Simulation summary

Within r2SCAN+rVV10, a film of cubic KCl(110) on cubic LuNiSb(110), fit 3 is found to have an ideal work of separation of 0.566 J m⁻², a shortest interfacial contact distance of 2.38 Å and a potential step due to the interface dipole of -2.68 eV.